First-principles data

r2SCAN predicts that a 2D sheet of WMoS₄ (under an in-plane biaxial strain of +4%) has an energy relative to the unstrained cell of 48.43 meV/atom and a mean in-plane stress, positive in tension of 6.296 N/m.
PET-MAD-S 1.6+D3(BJ) (machine-learned potential) gives berlinite AlPO4 (P3121) (-1% biaxial strain in the (0001) plane) an energy relative to the unstrained cell of 0.595 meV/atom and a mean in-plane stress, positive in tension of -0.765 GPa.
GFN1-xTB (tight binding) gives orthorhombic Al₃P₂As (Imm2) (uniaxially strained by -1.5% along [001]) an energy relative to the unstrained cell of 0.923 meV/atom and a uniaxial stress, positive in tension of -0.898 GPa.
LDA gives SnSiC2 (P-4m2) (-1% biaxial strain in the (100) plane) an energy relative to the unstrained cell of 3.521 meV/atom and a mean in-plane stress, positive in tension of -4.415 GPa.
PET-OMat-S+D3(BJ) (machine-learned potential) gives triclinic Sb₄SeTe₅ (P1) ((100) plane strained biaxially by +3%, remaining dimensions unchanged) an energy relative to the unstrained cell of 10.63 meV/atom and a mean in-plane stress, positive in tension of 1.675 GPa.
MACE-MPA-0 (machine-learned potential) predicts that a 2D sheet of YCI (uniaxial Δa/a0 = +3% at fixed transverse dimensions, with a the shortest lattice vector) has an energy relative to the unstrained cell of 5.891 meV/atom and a uniaxial stress, positive in tension of 2.544 N/m.
MACE-MPA-0 (machine-learned potential) gives YbH2 (Pnma) (-1% uniaxial strain along [100]) an energy relative to the unstrained cell of 0.307 meV/atom and a uniaxial stress, positive in tension of -0.860 GPa.
PET-OMat-S (machine-learned potential) gives rhombohedral Hf₂Zr₂N₃ (R3m) (-0.8% isotropic strain within the (0001) plane) an energy relative to the unstrained cell of 2.298 meV/atom and a mean in-plane stress, positive in tension of -3.466 GPa.
CHGNet 0.3.0 (machine-learned potential) predicts that trigonal Li₂ZrF₆ (-0.5% isotropic strain within the (0001) plane) has an energy relative to the unstrained cell of 0.134 meV/atom and a mean in-plane stress, positive in tension of -0.366 GPa.
PBEsol predicts that a 2D sheet of GeSe (uniaxial strain εxx = +3%, x ∥ shortest lattice vector) has an energy relative to the unstrained cell of 4.624 meV/atom and a uniaxial stress, positive in tension of 1.244 N/m.
LAK predicts that trigonal CdZn₃O₄ (P3m1) (-1.5% isotropic strain within the (0001) plane) (remark: doubtful: it includes the strain energy of another functional's geometry) has an energy relative to the unstrained cell of 12.28 meV/atom.
PBE predicts that orthorhombic La₂GaAl₂As (Imm2) (+0.8% isotropic strain within the (001) plane) has an energy relative to the unstrained cell of 1.142 meV/atom and a mean in-plane stress, positive in tension of 0.870 GPa.
rigid-ion Morse (force field) predicts that monoclinic Mg₂ZnO₃ (C2/m) ((010) plane strained biaxially by -3%, remaining dimensions unchanged) has an energy relative to the unstrained cell of 24.40 meV/atom and a mean in-plane stress, positive in tension of -15.04 GPa.
SevenNet-l3i5 (machine-learned potential) gives Ga2InBAs4 (Pm) (+3.6% biaxial strain in the (001) plane) an energy relative to the unstrained cell of 15.81 meV/atom and a mean in-plane stress, positive in tension of 3.063 GPa.
PET-MAD-S 1.6 (machine-learned potential) gives tetragonal Ag₂InSn (P4/mmm) (+2% isotropic strain within the (001) plane) an energy relative to the unstrained cell of 4.690 meV/atom and a mean in-plane stress, positive in tension of 1.657 GPa.
PBE predicts that ZnTiBi2 (P3m1) (+2.4% biaxial strain in the (0001) plane) has an energy relative to the unstrained cell of 5.740 meV/atom and a mean in-plane stress, positive in tension of 1.204 GPa.
CHGNet 0.3.0 (machine-learned potential) gives tetragonal MnCoPd₃Ni₃ (P4̄m2) (-3% isotropic strain within the (001) plane) an energy relative to the unstrained cell of 9.819 meV/atom and a mean in-plane stress, positive in tension of -4.366 GPa.
PBE+D3(BJ) gives trigonal WMoS₃Se (P3m1) ((0001) plane strained biaxially by +3%, remaining dimensions unchanged) an energy relative to the unstrained cell of 25.88 meV/atom and a mean in-plane stress, positive in tension of 7.444 GPa.
PET-OMat-S+D3(BJ) (machine-learned potential) predicts that a 2D sheet of Ga₂TeSe (uniaxial strain εxx = +3%, x ∥ shortest lattice vector) has an energy relative to the unstrained cell of 5.440 meV/atom and a uniaxial stress, positive in tension of 1.679 N/m.
SevenNet-0 (machine-learned potential) gives orthorhombic MnZnTiO₄ (Imma) (uniaxially strained by +1.5% along [001]) an energy relative to the unstrained cell of 0.901 meV/atom and a uniaxial stress, positive in tension of 1.690 GPa.
PBEsol gives tetragonal TbTe₂ (P4/nmm) ((001) plane strained biaxially by +2.25%, remaining dimensions unchanged) (remark: doubtful) an energy relative to the unstrained cell of 12.99 meV/atom.
BLYP predicts that willemite-II Si₃N₄ ((111) plane strained biaxially by +3%, remaining dimensions unchanged) has an energy relative to the unstrained cell of 31.66 meV/atom and a mean in-plane stress, positive in tension of 15.63 GPa.
rigid-ion Morse (force field) predicts that orthorhombic GeSiO₄ (Cmmm) (+1.5% isotropic strain within the (001) plane) has an energy relative to the unstrained cell of 5.485 meV/atom and a mean in-plane stress, positive in tension of 6.355 GPa.
r2SCAN+rVV10 gives tetragonal Ca₂ScVO₆ (I4/m) ((001) plane strained biaxially by +2%, remaining dimensions unchanged) an energy relative to the unstrained cell of 10.18 meV/atom and a mean in-plane stress, positive in tension of 6.867 GPa.
rigid-ion Morse (force field) predicts that Mg2Zn3O5 (R3m) (-0.75% biaxial strain in the (11-20) plane) has an energy relative to the unstrained cell of 0.848 meV/atom and a mean in-plane stress, positive in tension of -1.516 GPa.
EAM (force field) predicts that rhombohedral Fe₂Ni₅ (R3̄m) (-0.75% isotropic strain within the (112̄0) plane) has an energy relative to the unstrained cell of 1.504 meV/atom and a mean in-plane stress, positive in tension of -2.985 GPa.
PET-MAD-S 1.6 (machine-learned potential) gives tetragonal CuCd₂GaS₄ (I4̄2m) (-3.6% isotropic strain within the (100) plane) an energy relative to the unstrained cell of 12.49 meV/atom and a mean in-plane stress, positive in tension of -2.605 GPa.
PBE gives monoclinic In₅GaAs₆ (Pm) (+0.75% isotropic strain within the (010) plane) an energy relative to the unstrained cell of 0.794 meV/atom and a mean in-plane stress, positive in tension of 0.761 GPa.
MACE-MPA-0 (machine-learned potential) predicts that ScGa2AlO6 (R3) (+1.2% shear strain between [11-20] and [1-100]) has an energy relative to the unstrained cell of 0.426 meV/atom and a shear stress of 1.126 GPa.
PET-OMAD-S (machine-learned potential) gives orthorhombic Ag₂CuSn (Pmn2₁) ([001]–[100] shear strain: +4.5%) an energy relative to the unstrained cell of 3.555 meV/atom and a shear stress of 1.421 GPa.
PBE gives KBiHf2O6 (Amm2) (+2.4% biaxial strain in the (001) plane, other dimensions held) (remark: doubtful) an energy relative to the unstrained cell of 16.86 meV/atom.
PET-OMat-S (machine-learned potential) gives tetragonal InGaAl₂N₄ (P4̄2m) (uniaxially strained by -2% along [100]) an energy relative to the unstrained cell of 2.345 meV/atom and a uniaxial stress, positive in tension of -3.025 GPa.